Computed values

Compound & System & Theory & Remark & Result \\
\hline
amorphous In-Ga-O with In:Ga = 1:2 & O atom (bonded to 4 Ga; 3.10 Å from the defect) at interstitial H (charge +1; as a hydroxyl; nearest metals Ga at 2.5 Å, Ga at 2.5 Å, Ga at 2.7 Å, Ga at 3.3 Å and Ga at 3.5 Å) & HSE06 on r²SCAN geometries & such values missed their lab check; a learned potential made the glass & nuclear quadrupole coupling constant C_Q of ¹⁷O 2.10 MHz \\
amorphous In-Ga-Zn oxide (In:Ga:Zn = 2:1:3) & O atom (bonded to 2 In, 1 Ga and 1 Zn; 3.67 Å from the defect) at interstitial H (charge -1; as H on metal; nearest metals Ga at 1.7 Å, Zn at 2.0 Å, Zn at 2.4 Å, Zn at 2.8 Å and Zn at 3.2 Å) & r2SCAN & such values missed their lab check; a learned potential made the glass; usually not the lowest form at this charge & nuclear quadrupole coupling constant C_Q of ¹⁷O 2.49 MHz; η$_{Q}$ 0.56 \\